Calculated properties

Calculations on a Fe atom (in FeHO; bonded to O, and to 2 O of the surface) of the adsorbed product of the step O-Fe(C5H5)* + H2O → O-Fe(OH)* + CpH (earlier: FeCp2 binds at O-H and loses Cp as CpH) on α-cristobalite SiO2(101) with 4.9 single silanols per nm² (coverage 0.61 per nm²) with HSE06 ΔSCF on r²SCAN+rVV10 geometries (remark: not checked against measurements; the product may have lower forms; less sure, as electrons probably drifted into a level that the hole pulls down; about the mean of a spin-split line; functionals disagree widely; less sure for a transition metal in a compound) yield a core-level Fe 2p3/2 binding-energy shift (relative to Fe bonded to 10 C in gaseous FeCp2) of 3.02 eV.